Formula & Symmetry & Case & Theory & D(E) averaged from about 0.2 eV below to about 0.2 eV above E_F [states/eV per atom] & Electron spin polarization in an energy window around E_F [%] & Highest spin magnetic moment among all atomic sites [μ_B] & Strain energy per atom [meV atom⁻¹] & Uniaxial stress (+ tensile, − compressive) [GPa] \\
\hline
tetragonal Fe6PtGe & P4/mmm & -2.4% uniaxial deformation along [001] & PBE & 0.750 & -30.77 & 2.609 & 1.017 & -1.127 \\